SiH3(NiPr2) adsorbed on aminated monoclinic HfO2(001), with 3.8 bridging NH2 and 3.8 bridging OH per nm² (coverage 0.95 per nm², intact) was studied in r2SCAN+rVV10 (remark: the surface is metastable, as it has a lower form), where its d_min(H_ads-Hf_surf) equals 2.45 Å.

CH3CH* → CH3* + CH* on the Al/Cu-terminated θ-CuAl2(101) surface was studied in optB88-vdW//rev-vdW-DF2 (remark: the same calculation in rev-vdW-DF2 missed its lab check; the surface itself rearranges), where its activation energy from the adsorbed reactant equals 1.57 eV.

An ordered monolayer of the alcohol C4H10O (R-OH → RO* + H*, R = butyl, H* on a surface anion) on bare (110)-oriented RuO2 surface (5.1 molecules per nm², 2 per cell) was studied in BEEF-vdW on rev-vdW-DF2 geometries (remark: not checked against measurements; r2SCAN+rVV10's magnetism here may be an artefact; protons moved, so the layer isn't quite the equation's product; without spin, though the layer may be magnetic), where its energy change per molecule on reaction of the gas with the uncoated surface (negative if energy is released) equals -1.23 eV.

The etch step *InCl + HCl(g) → *InCl-Cl + H (on 1 As), where Cl is shared with In (HCl splitting its H-Cl bond; once the site has reacted with 1 HCl) on uncovered InAs (110) crystal face (1.57 nm² cell) was studied in transition-state theory on rev-vdW-DF2//r2SCAN+rVV10 (remark: not checked against measurements; a barrierless path may exist; the molecule first splits at other atoms), where its common logarithm of the rate in s⁻¹ per empty site for crossing the barrier from the gas at 1 Torr and 600 °C equals 4.3, its log10(k/s⁻¹) at 25 °C, from an intermediate equals 2.2, its log10(k/s⁻¹) at 250 °C, from an intermediate equals 6.6 and its log10(k/s⁻¹) at 600 °C, from an intermediate equals 8.9.

A nearest-neighbor Vac_O–F_O pair in quartz (SiO2) [P3221] (net spin 1 μB at charge 0 and 0 μB at charge -1, in a metastable form at charge 0) was studied in r2SCAN (remark: it has rearranged away from the named sites; such energies were too low in their lab check), where its vertical excitation energy from the defect level to the CBM, initial charge state -1 equals 5.36 eV and its vertical luminescence energy for valence-band hole capture, initial defect charge -1 equals 1.25 eV.

a Si•(Si₂Ge) dangling bond near the HfO2/SiO2/Si0.75Ge0.25(001) interface with the Si0.75Ge0.25 held to the Si in-plane lattice (0.4 Å into the Si0.75Ge0.25 from interface 1, the upper (001) face of Si0.75Ge0.25 against SiO2, total charge 0, reaction: Si• + HCl → Si-Cl + H) was studied in LC-ωPBE (remark: one path at one site in one model; the released atom ends up bonded, not free; an end point may not be fully relaxed; not checked against measurements), where its initial-state energy, E_IS, with the lone neutral dangling bond and HCl in the gas phase as the energy zero equals -0.42 eV and its TS energy referenced to the separated reactants, neutral dangling bond and gas-phase HCl equals 1.24 eV.

SiHCl2 adsorbed on Si-terminated IrSi(011) (axes b < a < c) precovered with 4.4 PF3 per nm² (1.57 nm² cell) was studied in rev-vdW-DF2 (remark: this method missed its lab check on clean surfaces), where its formation energy relative to HCl(g), SiH4(g) and H2(g) equals -1.81 eV.

O_i in a-In-Ga-Zn-O (In:Ga:Zn = 1:2:1) (charge 0, as a peroxide ion, with O bonded to In at 2.11 Å, In at 2.21 Å, and O bonded to Zn at 2.03 Å, Zn at 2.21 Å, In at 2.25 Å) was studied in r2SCAN (remark: a learned potential made the glass), where its d_O–O equals 1.464 Å, its highest local vibrational mode frequency of the defect (harmonic, frozen host) equals 912 cm-1 and its ⟨q_Bader⟩ of those O atoms equals -0.69 e.